Simulation summary

CHCHCHCHCHC* ⟶ CHCCHCHCHC* + H* dissociation on the mixed Ru/Si-terminated (110) facet of RuSi (CsCl type) by RPBE//rev-vdW-DF2 (remark: not checked against measurements) -> reaction energy (each species adsorbed separately) 0.00 eV
gaseous Zn(CF3)2, name: bis(trifluoromethyl)zinc by ωB97M-V//ωB97X-D3(BJ) (remark: not checked against measurements) -> adiabatic ionization energy 10.37 eV, adiabatic electron affinity 1.02 eV, anion vertical detachment energy 2.18 eV
gaseous InS⁺, triplet, cation of: indium monosulfide by ωB97M-V//ωB97X-D3(BJ) (remark: the singlet is spin-contaminated, so the true gap is probably about twice this) -> electronic energy of the singlet relative to the triplet 0.46 eV
wurtzite GaN with Sc on 25% of the cation sites, (0001) film at -1% biaxial strain, one quasi-random Ga36Sc12N48 cell by r2SCAN meta-GGA (remark: not checked against measurements) -> longitudinal sound speed along c at open circuit 7.51 km/s
amorphous TiO2 with 4.1 OH per nm², HfCl4 adsorbed on a full inhibitor layer of ethanol (bound by EtOH + OH* → C2H5O* + H2O; 4.1 per nm²), less one molecule per cell,, 1.46 nm² cell by HSE06-D3(BJ)//r2SCAN+rVV10 (remark: not checked against measurements; includes a rearrangement of the surface; one patch of a glass that a learned potential made) -> molecular adsorption energy (negative if bound) -2.14 eV
Si2N2O (amorphous), one N2 molecule, in the bottleneck ring (6 Si, 5 N, 1 O) of one supercell, centered 1.88 Å from the nearest atom of the undistorted network, nearest contact 2.18 Å (N···O) by r2SCAN+rVV10 (remark: a learned potential made the glass; for the intact gas, which may also react with the glass) -> length of the hop over the barrier 6.2 Å, largest net move of an atom of the glass in the hop over the barrier 0.4 Å, barrier of that single hop from its shallower side (at coarser settings) 1.64 eV, barrier of that single hop from its deeper side (at coarser settings) 3.57 eV
gas-phase ion-pair formation e⁻ + SiF3(Me-amd) → SiF2(Me-amd)⁺ + F⁻ + e⁻, Me-amd: N,N'-dimethylacetamidinato by PBE0-D3(BJ)//ωB97X-D3(BJ) (remark: not checked against measurements) -> thermochemical threshold energy at 0 K 8.33 eV
CH3CNC(CH3)NC(CH2)CH2 adsorbed on Ni-terminated δ-Ni2Si(100) (axes b < a < c) by rev-vdW-DF2 -> net Bader charge on the adsorbate -0.96 e, work function change on adsorption (one adsorbate per 1.05 nm²) -1.41 eV, highest harmonic wavenumber of the adsorbate 3116 cm-1
filled skutterudite LaPt4Ge12, r2SCAN-relaxed structure by HSE06 + Boltzmann transport with a constant mean free path (remark: the same calculation in r2SCAN missed its lab check) -> ordinary weak-field Hall coefficient at 295 K (negative if electron-like) 2.43 ×10⁻¹⁰ m³/C
amorphous HfO2 surface bearing 6.7 OH per square nanometre, etch step *Hf + *OH + HBr(g) → *Hf-Br + H2O(g) (HBr turning OH into H2O), 1.19 nm² slab cell by r2SCAN+rVV10 (remark: one patch of a glass that a learned potential made) -> length of the new Hf-Br bond in the product 2.67 Å
CH3 on Ir(111), slab cell with a surface area of 1.03 nm² by rev-vdW-DF2 (remark: a forced packing, past saturation) -> mean adsorption energy per adsorbate (negative if bound) (11.6 per nm²) -1.54 eV
amorphous In-Ga-Zn oxide (In:Ga:Zn = 2:1:1), O atom (bonded to 3 In and 1 Ga at 1.92 to 2.47 Å), defect-free, quenched sample 7 by HSE06 on r2SCAN geometries (remark: such values missed their lab check; a learned potential made the glass) -> quadrupole coupling C_Q of ¹⁷O -2.58 MHz
nitrided SiO2 on Si(001), O atom (bonded to 2 Si at 1.60 to 1.68 Å with an angle of 154°; 2.5 Å from the defect's centre; 0.3 Å into the amorphous SiO2 from the interface) at a regular Si-Si bond with added F (charge -1; 1.2 Å into the Si from the interface) in a stack by r2SCAN ΔSCF on HSE06 geometries (remark: atoms' shifts narrowly missed their lab check; one small model of the interface; atoms move off their sites) -> core-level O 1s binding-energy shift (relative to the same atom without the defect) -0.75 eV
gaseous RhCl(NH2), name: amidochlororhodium by B2GP-PLYP-D3(BJ)//ωB97X-D3(BJ) (remark: a ground state's spin is unsure) -> electronic energy of the quartet relative to the doublet 0.04 eV
a-In-Zn-O (In:Zn = 1:3) containing an O_i defect, at a site where it rests at charge 0 as a peroxide ion, with O bonded to Zn at 2.07 Å, In at 2.28 Å, In at 2.41 Å, and O bonded to Zn at 2.05 Å, Zn at 2.10 Å, In at 2.22 Å by HSE06 hybrid DFT (remark: a learned potential made the glass; not checked against measurements, and a related check on crystals missed; a single hole may be bound too weakly; one site in one model) -> transition level below conduction band (-1/-2) 0.79 eV, transition level above valence band (-1/-2) 1.19 eV
SiO2(101) surface (α-cristobalite) bearing 4.9 OH/nm² as single silanols, reaction O-BCl2* + H2O → O-BCl(OH)* + HCl (co-reactant's ligand exchange; following O-H* + BCl3 → O-BCl2* + HCl; the grafted B is bonded to one O of the surface), in-plane supercell area 1.63 nm² by transition-state theory on HSE06-D3(BJ)//r2SCAN+rVV10 (remark: r2SCAN+rVV10 missed its lab check on barriers) -> log10 of the rate of crossing the barrier in s⁻¹ (from the gas at 1 Torr, per free site, 300 °C) 4.7, log10 of the rate of crossing the barrier in s⁻¹ (from the gas at 1 Torr, per free site, 400 °C) 4.0, log10 of the rate constant of crossing the barrier in s⁻¹ (from the adsorbed state, 100 °C) 7.2, log10 of the rate constant of crossing the barrier in s⁻¹ (from the adsorbed state, 200 °C) 8.3, log10 of the rate constant of crossing the barrier in s⁻¹ (from the adsorbed state, 300 °C) 9.0, log10 of the rate constant of crossing the barrier in s⁻¹ (from the adsorbed state, 400 °C) 9.5
unimolecular decomposition of SnH2Br(g) to SnH2(g) and Br(g) by B2GP-PLYP-D3(BJ)//ωB97X-D3(BJ) (remark: not checked against measurements) -> bond dissociation energy at 0 K 2.31 eV
cyclo[C(CHC)CHCHCHCH]* on Rh(111) by r2SCAN+rVV10//rev-vdW-DF2 (remark: the same calculation in rev-vdW-DF2 missed its lab check; the slab's lower magnetic state isn't used) -> formation energy (against CH4(g) and H2(g)) 6.73 eV
decomposition SiFI* → SiF* + I* over Si-terminated PtSi(011), indexed with b < a < c by rev-vdW-DF2 (remark: not checked against measurements) -> reaction energy (each species adsorbed separately) -0.44 eV
BH2I(a) → BHI(a) + H(a) on the Cu(111) facet by optB88-vdW//rev-vdW-DF2 (remark: the same calculation in rev-vdW-DF2 missed its lab check; only an estimate, as no saddle converged; a reactant or product has no intact minimum) -> energy of the transition state relative to the gas-phase reactant -0.35 eV
H–Si(110) (one Si–H bond per top-layer atom), O atom (in ClMoO2; bonded to Mo; one of 2 alike) of the adsorbed product of the step Si-H* + MoO2Cl2 → Si-MoO2Cl* + HCl, areal coverage of 0.80 per square nanometer by r2SCAN on r2SCAN+rVV10 geometries (remark: the product may have lower forms; less sure, as electrons probably drifted into a level that the hole pulls down) -> Bader charge of O (with the core hole, counting its charge) -0.54 e, adsorbate's gain of Bader electrons with the core hole (which overstates the charge transfer) 0.60
amorphous Si3N4 with NH2 and NH surface densities of 4.3 and 4.3 nm⁻², respectively, C atom (bonded to H, O and C, and to N of the surface) of intact adsorbed butanal, areal coverage of 0.86 per square nanometer by r2SCAN ΔSCF on r2SCAN+rVV10 geometries (remark: its lab check passed, but had no case like this; one small patch, and a learned potential made the glass; the surface is metastable, as it has a lower form; at best metastable, as a reacted form is lower) -> core-level C 1s binding energy (from the vacuum level of the adsorbate-free surface, calibrated to one measured line) 291.15 eV
BPSG dielectric containing three boron and two phosphorus atoms per 14 silicon atoms (represented by Si28B6P4O75), reaction B-O + H2 → B-H + H-O of one molecule with one B-O bond, one scissile bond (1.37 Å, chosen for a low TS), attacked B center bound to 3 O, leaving-group O to 1 B and 1 Si at 129° to the scissile bond by r2SCAN+rVV10 (remark: the glass is a bond-switching model; the highest of 2 saddles) -> calculated gap of the cell at Γ (at the transition state) 5.67 eV
gaseous TiHCl2, name: dichlorohydridotitanium by CCSD(T)//ωB97X-D3(BJ) (remark: not checked against measurements; a ground state's spin is unsure) -> adiabatic ionization energy 8.56 eV